First-principles data

scalar-relativistic CCSD(T) predicts that a neutral Mo atom interacting with a neutral Te atom in vacuum (lowest electronic state found, relative to the separate atoms) (remark: not checked against measurements) has an interaction energy at a separation of 1.4 Å of 52.21 eV, an interaction energy at a separation of 1.5 Å of 34.43 eV, an interaction energy at a separation of 1.6 Å of 21.60 eV, an interaction energy at a separation of 1.8 Å of 7.262 eV, an interaction energy at a separation of 2 Å of 1.090 eV and an interaction energy at a separation of 2.2 Å of -1.520 eV.
HSE06 on r2SCAN geometries predicts that an O atom (bonded to 1 In, 2 Ga and 1 Zn; 3.52 Å from the defect) at interstitial H (charge +1; as a hydroxyl; nearest metals Zn at 2.5 Å, Ga at 2.5 Å, In at 2.6 Å, Ga at 2.7 Å and In at 2.8 Å) in a-InGaZnO (In:Ga:Zn = 2:1:1) (remark: such values missed their lab check; a learned potential made the glass) has a ¹⁷O quadrupole coupling C_Q (eQV_zz/h) of -3.85 MHz.
PBE0-D3(BJ)/SMD//B3LYP-D4 predicts that the aqueous cleavage of the Si-O bond of Si(CH3)(OH)2-OSiH3 (a cluster model of a low-k organosilicate) by acid hydrolysis with H3O⁺ (3 further explicit waters, etchant at 1 mol/L, associative path) (remark: this method missed its lab check; probably too high, as the hydronium must stay beside the bond) has a Gibbs free energy of the reactant complex relative to the separated reactants at 25 °C of 23.6 kJ mol⁻¹, a G(TS1) − ΣG(isolated reactants) at 25 °C (Si–O bond formation and 2 H transfers) of 87.1 kJ mol⁻¹, a free energy ΔG of the reaction intermediate referenced to infinitely separated reactants (adduct, 25 °C) of 87.5 kJ mol⁻¹, a Gibbs free energy of TS2 (Si–O bond cleavage with H transfer) relative to the separated reactants at 25 °C of 86.7 kJ mol⁻¹ and a relative Gibbs energy of the post-reaction complex (25 °C, separated reactants as zero) of 36.1 kJ mol⁻¹.
DFT-r2SCAN gives polar orthorhombic (Pca21) ZrO2 with Y on 6.25% of the cation sites and compensating vacancies on 1.56% of the O sites (stress-free, one quasi-random Zr30Y2O63 cell, single domain, axis 1 the long one and 3 along the polarization as counted from fluorite) (remark: not checked against measurements) a 33 component of the piezoelectric strain tensor d of -1.7 pm/V, a 31 component of the piezoelectric strain tensor d of -2.7 pm/V, a 32 component of the piezoelectric strain tensor d of -3.2 pm/V, a 15 component of the piezoelectric strain tensor d of -3.2 pm/V, a 24 component of the piezoelectric strain tensor d of 8.9 pm/V and a clamped-film piezoelectric coefficient d33,f along c of -3.52 pm/V.
RPBE//rev-vdW-DF2 gives *SiHBr2 → *SiBr2 + *H on TaSi2(10-12) (Si-terminated) an E_a from the adsorbed reactant of 0.20 eV.
HSE06-D3//r2SCAN+rVV10 predicts that GaMe3 adsorbed on a free monolayer of WSe2 (coverage 0.66 per nm², intact) (remark: not checked against measurements) has an adsorption energy (negative if bound) of -0.78 eV.
r2SCAN+rVV10 gives a •N≡Si2Ga center near the Si3N4 interface with polar GaN surfaces (1.1 Å into the amorphous Si3N4 from interface 1, the Ga face, (0001), of GaN against Si3N4, total charge 0, reaction: N• + H2 → N-H + H) (remark: one path at one site in one model; the released atom ends up bonded, not free; not checked against measurements) an E_IS relative to neutral DB + H2(g) of 1.71 eV, a saddle-point energy relative to the neutral dangling bond and H2 at infinite separation of 1.90 eV and a reaction energy for infinitely separated reactants and products of 0.60 eV.
DD-r2SCAN predicts that Mn on Hf's site in monoclinic HfO2 [P21/c] (net spin 3 μB at charge 0 and 4 μB at charge -1) has a total mass-weighted distortion ΔQ (0/-1) of 2.55 amu^½ Å and a largest atom displacement on changing charge state, 0/-1 of 0.24 Å.
self-consistent HSE06 on r2SCAN+rVV10 geometries gives a short-circuited TiN(111)/AlN(0001)/TiN(111) capacitor with a wurtzite film and Ti-terminated electrodes (8 cation planes thick, rock-salt TiN strained to fit the film, abrupt single-domain model) (remark: not checked against measurements; sensitive to spin; a hybrid is unreliable in the metal) an electric field across the film thickness (negative when opposing the polarisation) of 2.1 MV/cm.
transition-state theory on r2SCAN+rVV10 gives the reaction In-O + H2O → In-OH + H-O of one molecule with one In-O bond in InGaZnO4 in the amorphous state (at one 2.12 Å bond picked for a low transition state, with the attacked In bonded to 6 O, and the leaving O to 1 Zn and 2 In at angles of 116° and 138° to the bond) (remark: not checked against measurements; a learned potential made the glass; other bonds change too; the search is unsure in glasses with a metal; the attacked bond doesn't fully break; no tunnelling or back reaction) a log10 of the reaction rate per bond in s⁻¹ at 400 °C, in equilibrium with the gas at 1 bar of 6.1 and a log10 of the reaction rate per bond in s⁻¹ at 900 °C, in equilibrium with the gas at 1 bar of 5.5.
transition-state theory on r2SCAN+rVV10 gives bis(ethylcyclopentadienyl)ruthenium adsorbed on a full inhibitor layer of methanesulfonic acid (bound by MeSO3H → CH3SO3* + ½ H2; 5.4 per nm²) on bare Cu(111) (1.48 nm² cell, gas at 10 Pa) (remark: not checked against measurements; the reference layer relaxed to a lower form; with estimated vibrations) a log10 of the equilibrium fractional coverage by the intact molecule at 250 °C, ignoring reactions of -8.8.
PBE0-D3(BJ)//ωB97X-D3(BJ) predicts that the gas-phase dissociation HfMeF → HfMe + F (remark: not checked against measurements; the spin-orbit correction may lower a closed shell slightly too much) has a BDE at 0 K of 6.67 eV.
HSE06 on r2SCAN geometries gives 1/2[1-10](111) slip in gallium antimonide [F-43m, no. 216] (in the shuffle set, under 2% compressive biaxial strain in the plane) (remark: not checked against measurements; the cell has little or no gap) an unstable stacking energy, atoms relaxed only perpendicular to the fault plane of 1053 mJ/m².
PBE0-D3(BJ)//ωB97X-D3(BJ) gives gas-phase negative ion formation via e⁻ + HfCl2(NH2)2 → HfCl(NH2)2 + Cl⁻ (remark: not checked against measurements) a thermodynamic energy threshold E_thr at 0 K of 1.79 eV.
ωB97M-V/C-PCM//B3LYP-D4 gives the aqueous cleavage of the Si-O bond of Si(OSi(OH)3)2(OH)-OSi(OH)3 (a cluster model of SiO2) by OH⁻ (3 further explicit waters, etchant at 1 mol/L, an alternative to the lowest path found, associative path) (remark: this method missed its lab check) an effective activation Gibbs energy at 25 °C (maximum rise above the lowest preceding minimum, reactants included) of 68.6 kJ mol⁻¹.
DFT-PBEsol gives the Cu monomer on Ta(110) with a quarter of the first-layer atoms replaced by Zr (remark: not checked against measurements; the added element's arrangement is assumed) a ΔE_hop, easy direction of 0.692 eV.